First-principles data

Formula	Space group	System	Functional	Remark	Surface energy γ [J/m2]	expt.
GaSe (gallium monoselenide)	P6₃/mmc, #194	(101̄0) face, 9.8 Å film	revPBE+D3(BJ)	doubtful: it includes the strain energy of another functional's geometry	0.7	-
wurtzite magnesium selenide	-	(112̄0) face, 6.3 Å film	PET-OMAD-S (machine-learned potential)	-	0.5	-
SnBa	Cmcm, #63	(100) face, 10.7 Å film	WC	doubtful: it includes the strain energy of another functional's geometry	0.7	-
Fe₆Mn	C2/m, #12	(001) face, 16.9 Å film	DFT (PBE)	doubtful	2.5	-
NiPt₃Si₄	P2₁/m, #11	(010) face, 7.1 Å film	MACE-MPA-0 (machine-learned potential)	-	1.5	-
CdMgSSe	R3m, #160	(112̄0) face, 8.3 Å film	WC	doubtful: it includes the strain energy of another functional's geometry	0.5	-
MoTi₃CN	Imm2, #44	(010) face, 6.3 Å film	PBE+rVV10L	doubtful: it includes the strain energy of another functional's geometry	2.2	-
CaSO₄ (anhydrous calcium sulfate)	F4̄3m, #216	(110) face, 6.0 Å film	MACE-MPA-0 (machine-learned potential)	-	0.2	-
CdO (cadmium monoxide)	Fm3̄m, #225	(001) face, 11.8 Å film	RPBE	-	0.5	CdO (Fm-3m): mean surface energy = 0.5 J/m² (rough surface enthalpy from heat of dissolution of powder, heat of solution calorimetry)
Al₃Cu₄	R3̄m, #166	(112̄0) face, 6.7 Å film	MACE-MPA-0 (machine-learned potential)	-	1.1	-
karrooite (MgTi2O5)	Cmcm	(001) surface, 5.1 Å film	DFT (PBE)	-	1.1	-
InAg₃	P3̄m1, #164	(101̄0) face, 5.2 Å film	DFT (LDA)	-	0.9	-
BiNbO₄ (bismuth orthoniobate)	P2/c, #13	(010) face, 17.2 Å film	MACE-MPA-0+D3(BJ) (machine-learned potential)	-	0.7	-
Nb (columbium)	Im3̄m, #229	(111) face, 9.4 Å film	PET-OMat-S (machine-learned potential)	-	2.3	Nb (Im-3m): mean surface energy = 2.1 J/m² (high temperature, near melting point)
Al₄Co₃Ru	P4/mmm, #123	(110) face, 6.1 Å film	DFT (PBEsol)	-	2.5	-
ZrTe (zirconium monotelluride)	P6̄m2, #187	(112̄0) face, 3.8 Å film	PET-OMAD-S (machine-learned potential)	-	1.1	-
Ti₂SiGe	P6̄m2, #187	(010) face, 7.0 Å film	optB88-vdW	doubtful: it includes the strain energy of another functional's geometry	2.0	-
Al₃Cu₄AgPt₂	Cm, #8	(010) face, 4.2 Å film	MACE-MPA-0 (machine-learned potential)	-	1.1	-
tetragonal tungsten silicide	I4/mmm, #139	(110) face, 13.6 Å film	PET-MAD-S 1.6 (machine-learned potential)	-	2.2	-
NiFe₅	Cmmm, #65	(010) face, 12.1 Å film	DFT (PBE)	-	2.4	-
PbAl	C2/m, #12	(100) face, 5.3 Å film	EAM (force field)	-	0.5	-
InGaAlAs3	P3m1	(11-20) surface, 4.1 Å film	SevenNet-0 (machine-learned potential)	-	0.4	-
B2 MgAu	-	(110) face, 18.4 Å film	DFT (PBEsol)	-	1.0	-
WMoC	P3m1	(11-20) surface, 6.1 Å film	DFT (PBE)	doubtful: it includes the strain energy of another functional's geometry	3.1	-
PdAl2	Fm-3m	(111) surface, 10.3 Å film	AM05	doubtful: it includes the strain energy of another functional's geometry	1.3	-
Fe₂LaP₂	I4/mmm, #139	(101) face, 7.1 Å film	DFT (PBE)	doubtful	1.6	-
Al₄ZnPd	I422, #97	(100) face, 9.3 Å film	DFT (r2SCAN)	doubtful: it includes the strain energy of another functional's geometry	1.1	-
ZrHfN₂	C2/m, #12	(010) face, 8.1 Å film	DFT (r2SCAN)	doubtful: it includes the strain energy of another functional's geometry	2.9	-
NbP	I41md	(110) surface, 10.6 Å film	PET-OMat-S (machine-learned potential)	-	2.2	-
CuNiHf₂	Amm2, #38	(010) face, 4.8 Å film	DFT (PBEsol)	-	2.1	-
wurtzite magnesium telluride	-	(112̄0) face, 13.8 Å film	DFT (PBE)	-	0.3	-
ZnGeN2	R3m	(11-20) surface, 4.8 Å film	DFT (LDA)	doubtful: it includes the strain energy of another functional's geometry	1.6	-